We ran r²SCAN on tetragonal Be₈CoIrAl₂ (#115) (6 GPa) and found that its electron effective mass is 0.36 electron masses.